Calculated properties

Compound, Case, Method, Remark, Result
amorphous Ga-Zn oxide (Ga:Zn = 1:1), "Zn atom (bonded to 3 O and 1 H; to 4 O without the defect; 1.84 Å from the defect) at an O vacancy holding one H (charge +1; as H on metal; the missing O was bonded to 2 Ga and 1 Zn; nearest metals Ga at 1.8 Å, Zn at 2.0 Å, Ga at 3.1 Å, Ga at 3.5 Å and Zn at 3.6 Å)", HSE06 on r2SCAN geometries, such values missed their lab check; a learned potential made the glass, zinc-67 quadrupolar coupling C_Q 22.9 MHz
a-Ga-Zn-O (cation ratio Ga:Zn = 1:2), "Zn atom (bonded to 5 O at 1.97 to 2.47 Å), defect-free, melt-quenched sample 4", HSE06 on r2SCAN geometries, such values missed their lab check; a learned potential made the glass, zinc-67 quadrupolar coupling C_Q 17.6 MHz
a-Ga-Zn-O (cation ratio Ga:Zn = 1:5), "Zn atom (bonded to 4 O; 3.03 Å from the defect) at interstitial H (charge -1; as H on metal; nearest metals Zn at 1.5 Å, Zn at 2.0 Å, Zn at 2.7 Å, Zn at 2.8 Å and Zn at 3.0 Å)", LAK on r2SCAN geometries, such values missed their lab check; a learned potential made the glass; usually not the lowest form at this charge, zinc-67 quadrupolar coupling C_Q 27.5 MHz
amorphous Ga-Zn oxide (Ga:Zn = 2:1), "Zn atom (bonded to 4 O; 3.61 Å from the defect) at interstitial H (charge +1; as a hydroxyl; nearest metals Ga at 2.4 Å, Zn at 2.5 Å, Ga at 2.5 Å, Ga at 2.6 Å and Zn at 3.3 Å)", LAK on r2SCAN geometries, "such values missed their lab check; a learned potential made the glass; the sign means little, as η is near 1", zinc-67 quadrupolar coupling C_Q 28.1 MHz
amorphous oxide with a metal composition of In:Ga:Zn = 2:1:3, "Zn atom (bonded to 4 O; 3.42 Å from the defect) at an O vacancy (charge 0; the missing O was bonded to 2 In and 2 Zn; nearest metals In at 1.6 Å, Zn at 1.8 Å, In at 2.3 Å, Zn at 2.5 Å and Zn at 3.4 Å)", r2SCAN, such values missed their lab check; a learned potential made the glass, zinc-67 quadrupolar coupling C_Q 18.5 MHz; EFG asymmetry parameter η 0.07
a-In-Zn-O (cation ratio In:Zn = 1:5), "Zn atom (neighbours O at 1.89, 1.91 and 1.94 Å; nearest metal Zn at 2.71 Å; 1.85 Å from the defect) at an O vacancy (charge +2; the missing O was bonded to 4 Zn; nearest metals Zn at 1.9 Å, Zn at 1.9 Å, Zn at 2.1 Å, Zn at 2.3 Å and Zn at 3.4 Å)", r2SCAN, such values missed their lab check; a learned potential made the glass; includes a lasting rearrangement of the glass, zinc-67 quadrupolar coupling C_Q 49.8 MHz; EFG asymmetry parameter η 0.34
a-In-Zn-O (cation ratio In:Zn = 1:2), "Zn atom (with a share of the trapped electrons; neighbours O at 1.95, 2.01 and 2.05 Å; nearest metal In at 2.56 Å; 4.64 Å from the defect) at interstitial H (charge -1; as a hydroxyl; nearest metals Zn at 2.5 Å, Zn at 2.7 Å, In at 2.8 Å, Zn at 2.8 Å and In at 3.1 Å)", r2SCAN, "such values missed their lab check; a learned potential made the glass; it may ionize in a larger cell; metals trap two of the electrons, and in HSE06 such forms are almost never as stable as charge +1; includes a lasting rearrangement of the glass", zinc-67 quadrupolar coupling C_Q -20.8 MHz; EFG asymmetry parameter η 0.56
a-In-Zn-O (cation ratio In:Zn = 1:3), "Zn atom (bonded to 4 O at 1.96 to 2.01 Å), defect-free, melt-quenched sample 7", HSE06 on r2SCAN geometries, "such values missed their lab check; a learned potential made the glass; the sign means little, as η is near 1", zinc-67 quadrupolar coupling C_Q -18.0 MHz